HSE06 run on Rb4IrO4 (rubidium iridium oxide) in C2/m, monoclinic, (010) slab, 6.5 Å thick film finished: ionization potential = 2.1 eV
r²SCAN+D3(BJ)-ATM run on Rh-Cu compound RhCu8 in I4/mmm, tetragonal finished: E_f = 0.0 eV atom⁻¹
r2SCAN run on AgInS2O8 in C2/m, monoclinic finished: G_H = 22.18 GPa, Young's modulus (Voigt–Reuss–Hill average) = 56.96 GPa, VRH Poisson's ratio = 0.284, polycrystalline longitudinal sound velocity = 4.155 km/s, v_t (polycrystal) = 2.283 km/s, elastic-constant Debye temperature T_D = 318.3 K
rVV10 run on Hf2Pt3S7Se3 in Cm, monoclinic finished: theoretical lowest direct bandgap = 0.667 eV
DSH run on Y3Sc3In2N8 (yttrium scandium indium nitride) in P2/m, monoclinic finished: theoretical band-gap energy = 2.0 eV
HSE06 run on MgBe2S3 in Cc, (010) surface, 16.4 Å film finished: theoretical band-gap energy = 4.2 eV
r2SCAN run on SrAgGe3 (strontium silver germanide) in I4mm, tetragonal, (100) slab, 9.1 Å thick film finished: theoretical band-gap energy = 0.0 eV
vdW-DF2 run on Ta5S8, Nb substituting for Ta (site 1 of 3) in a sheet, 1 in 10 (remark: doubtful: it includes the strain energy of another functional's geometry) finished: substitutional energy = -0.5 eV
rVV10 run on ScTeI in P3m1, trigonal, ultrathin sheet, 2 monolayers finished: cleavage energy E_cl = 0.4 J/m²
PBEsol run on MgRu2Sn2 in P4/mbm, (100) surface, 11.2 Å film finished: electron work function = 4.5 eV
PBEsol run on LaNbPO(100) in P4/nmm, tetragonal, 6.0 Å thick film finished: electron work function = 3.3 eV
r²SCAN+SOC run on Sc3Au2Ga4 in C2/m, (001) surface, 21.9 Å film finished: D(E) averaged from about 0.2 eV below to about 0.2 eV above E_F = 0.420 states/eV per atom
r²SCAN+D3(BJ) run on NbMo3S2Se6 in Cm, monoclinic, neutral selenium on the molybdenum site (site 1 of 3), supercell size: 24 atoms, reference: pure elements finished: formation enthalpy = 5.4 eV
r²SCAN+rVV10 run on Ti2Ir2Co2ZnGa in P-4m2, Mn substituting for Ti (site 2 of 2), 1 in 8 finished: D(E) averaged from about 0.4 eV below to about 0.4 eV above E_F = 0.355 states/eV per atom, spin polarisation of the electronic states near the Fermi level = 38.34 %, net spin magnetization integrated over the cell = 7.93 μB, maximum atom-resolved spin moment = 3.373 μB
PBEsol run on Na4BeAlSi4O12Cl in I-4, neutral Si vacancy, 46-atom cell finished: net spin magnetization integrated over the cell = 4 μB, maximum atom-resolved spin moment = 1.002 μB
HSE06 run on Hf-Fe-Pd compound HfFe4Pd in F-43m, cubic, neutral hafnium on the iron site, supercell size: 24 atoms, reference: pure elements (remark: doubtful: it includes the strain energy of another functional's geometry) finished: formation enthalpy = 1.5 eV
r²SCAN+SOC run on Ta2WSi2 in P4/mbm (remark: doubtful: it includes the strain energy of another functional's geometry) finished: E_f = -0.4 eV atom⁻¹
PBE0 run on ordered Hg0.6Zn0.4Te in C2, monoclinic finished: theoretical widest gap in the density of states around E_F = 1.301 eV, theoretical energy gap between occupied and unoccupied states = 1.301 eV
r2SCAN run on Mo-W-Pt compound Mo2WPt12 in I4/m, tetragonal finished: theoretical band-gap energy = 0.0 eV
r2SCAN run on In4NAs3 in P21, monoclinic, aluminum replacing indium (site 2 of 4), 1/16 substitution finished: substitutional energy = -0.7 eV
PBEsol run on Ca-Y-Au-Ag compound CaYAuAg in F-43m, cubic, neutral silver on the gold site, supercell size: 32 atoms, reference: pure elements finished: formation enthalpy = 1.0 eV
HSE06 run on K2NiF6 in Fm-3m, (110) surface, 5.7 Å film finished: ionization potential = 10.1 eV
r²SCAN+rVV10 run on ordered CoTeCl0.5Br0.5 in Pmm2, orthorhombic, neutral tellurium on the cobalt site (next to 2 Br and 4 Te), periodic cell with 24 atoms (remark: doubtful) finished: D(E) averaged from about 0.4 eV below to about 0.4 eV above E_F = 0.378 states/eV per atom, net spin magnetization integrated over the cell = 1.502 μB
HSE03 run on Y2Pt6P in R-3m, (0001) surface, 17.0 Å film finished: electron work function = 4.7 eV